formula & space group & experimental value & theory & result \\
\hline
Ta5Sn2C4 & P-3m1 & - & r2SCAN & density 12.16 g/cm³; energy above competing phases 102 meV/atom; cohesive energy 7.46 eV/atom; states at Fermi level 0.57 per eV per atom \\
SbO2(NO3) & P21/c & - & rev-vdW-DF2 & density 3.78 g/cm³; energy above competing phases 29 meV/atom \\
Y6N7 & P4/mmm & - & r2SCAN & density 5.66 g/cm³; energy above competing phases 138 meV/atom; cohesive energy 6.15 eV/atom; states at Fermi level 0.18 per eV per atom \\
HfZrO4 & P21 & - & r2SCAN & density 8.22 g/cm³; energy above competing phases 19 meV/atom; cohesive energy 7.67 eV/atom \\
Ta2OsIr4Pd & P4/mmm & - & r2SCAN & density 19.94 g/cm³; energy above competing phases 31 meV/atom; cohesive energy 7.66 eV/atom; states at Fermi level 0.54 per eV per atom \\
MgHfO3 & P63cm & - & r2SCAN & density 7.36 g/cm³; energy above competing phases 12 meV/atom; cohesive energy 6.80 eV/atom \\
RbYS2 & R-3m & - & r2SCAN+rVV10 & density 3.67 g/cm³; energy above competing phases -205 meV/atom; cohesive energy 5.01 eV/atom \\
NaCl-type MgSe & - & density 4.21 g/cm³ (rock salt); MgSe (phase not stated): cohesive energy 662 kJ/mol (heats of formation) & r2SCAN+rVV10 & density 4.23 g/cm³; energy above competing phases -719 meV/atom; cohesive energy 3.73 eV/atom \\
SrLaCuS3 & Pnma & - & r2SCAN & density 4.79 g/cm³; energy above competing phases 14 meV/atom; cohesive energy 5.05 eV/atom \\
GaAl3P4 & P3m1 & - & r2SCAN & density 2.78 g/cm³; energy above competing phases 8 meV/atom; cohesive energy 4.08 eV/atom \\
CsCdInS3 & C2/c & - & r2SCAN+rVV10 & density 4.31 g/cm³; energy above competing phases -2 meV/atom; cohesive energy 3.40 eV/atom \\
HgMoTe2 & P-6m2 & - & r2SCAN+rVV10 & density 8.57 g/cm³; cohesive energy 3.14 eV/atom \\
NaSn2Sb2 & R-3m & - & r2SCAN & density 5.41 g/cm³; energy above competing phases 14 meV/atom; cohesive energy 2.73 eV/atom; states at Fermi level 0.45 per eV per atom \\
Zr2Pd9Hg & P4/mmm & - & r2SCAN & density 11.53 g/cm³; energy above competing phases -11 meV/atom; cohesive energy 4.72 eV/atom; states at Fermi level 0.27 per eV per atom \\
MgIn30MoO32 & P4mm & - & r2SCAN & density 5.82 g/cm³; cohesive energy 4.20 eV/atom; states at Fermi level 0.018 per eV per atom \\
Ba3CrN3 & P63/m & - & r2SCAN & density 5.11 g/cm³; energy above competing phases -44 meV/atom; cohesive energy 4.36 eV/atom \\
Sc2SnO5 & Pnnm & - & r2SCAN & density 3.85 g/cm³; energy above competing phases 170 meV/atom; cohesive energy 6.13 eV/atom \\
Sc6HfB8N2Cl & R3m & - & r2SCAN & density 4.96 g/cm³; energy above competing phases 40 meV/atom; cohesive energy 6.33 eV/atom; states at Fermi level 0.29 per eV per atom \\
RbH & Pm-3m & RbH (Fm-3m): cohesive energy 1.82 eV per atom; RbH (cubic, Fm-3m): density 2.6 g/cm³ (298 K) & r2SCAN+rVV10 & density 3.24 g/cm³; energy above competing phases 21 meV/atom; cohesive energy 1.84 eV/atom \\
Re2Au5Al2Si2 & I4/mmm & - & r2SCAN & density 14.49 g/cm³; energy above competing phases 6 meV/atom; cohesive energy 4.74 eV/atom; states at Fermi level 0.19 per eV per atom \\
Bi2Se3 & P321 & Bi2Se3 (R-3m): density 7.27 g/cm³ (solid at its melting point) & vdW-DF3-opt2 & density 7.19 g/cm³; energy above competing phases 17 meV/atom \\
AgRh2Te4 & C2/m & - & r2SCAN+rVV10 & density 8.12 g/cm³; energy above competing phases 75 meV/atom; cohesive energy 3.88 eV/atom; states at Fermi level 0.38 per eV per atom \\
V4Pd2C3 & P-3m1 & - & LDA & density 8.03 g/cm³; energy above competing phases 39 meV/atom; states at Fermi level 0.60 per eV per atom \\
NaHf2B5 & R-3m & - & r2SCAN & density 7.88 g/cm³; energy above competing phases 60 meV/atom; cohesive energy 6.36 eV/atom; states at Fermi level 0.16 per eV per atom \\